Calculated properties

r²SCAN predicts that a Ga atom (with a share of the trapped electrons; neighbours O at 1.86, 1.87 and 1.91 Å; nearest metal Zn at 2.70 Å; 1.61 Å from the defect) at an O vacancy (charge 0; the missing O was bonded to 2 Ga and 1 Zn; nearest metals Zn at 1.6 Å, Ga at 1.6 Å, Ga at 1.6 Å, Ga at 3.1 Å and Ga at 3.3 Å) in amorphous multicomponent oxide with In, Ga and Zn cations in a mole ratio of 1:2:1 (remark: not checked against measurements; a learned potential made the glass; with the core hole its sign may differ) has an initial-state Ga 1s binding-energy shift (relative to its element's mean in the defect-free film) of 0.63 eV and an initial-state Ga 1s binding-energy shift (relative to the same atom without the defect) of 0.33 eV.

rev-vdW-DF2 on r²SCAN+rVV10 geometries gives the reaction P-O + H2 → P-H + H-O of one molecule with one P-O bond in borophosphosilicate glass with three B and two P to 14 Si (modelled as Si28B6P4O75) (lowest found in a search over such bonds) (remark: the same calculation in r2SCAN+rVV10 missed its lab check on reaction energies; the glass is a bond-switching model) a reaction energy (from the free gas and the empty glass, negative if favourable) of -0.14 eV.

LAK on r²SCAN geometries gives an O atom (bonded to 1 In, 1 Ga and 2 Zn; to 1 Ga and 2 Zn without the defect; 3.12 Å from the defect) at interstitial H (charge -1; as a hydroxyl; nearest metals Ga at 2.4 Å, In at 2.6 Å, In at 2.6 Å, Zn at 3.0 Å and Ga at 3.2 Å) in amorphous InGaZnO4 (cooled at 270 K/ps) (remark: such values missed their lab check; a learned potential made the glass; it may ionize in a larger cell; metals trap two of the electrons, and in HSE06 such forms are almost never as stable as charge +1; includes a lasting rearrangement of the glass) a quadrupole coupling C_Q of ¹⁷O of -3.45 MHz.

PBEsol ΔSCF on r²SCAN+rVV10 geometries gives an O atom (in C3H6O2; bonded to H and C) of reacted EtCOOH (turned into C4H9O2 (with CH3 from the slab, on Si)) on α-cristobalite SiO2(101) with 2.4 OSiMe3 and 2.4 OH per nm² (coverage 0.61 per nm²) (remark: its lab check passed, but had no case like this; one of several forms of this termination; other products may be lower) a core-level O 1s binding energy (from the vacuum level of the adsorbate-free surface, calibrated to one measured line) of 537.62 eV and a core-level O 1s binding-energy shift (relative to the substrate's own line) of 0.39 eV.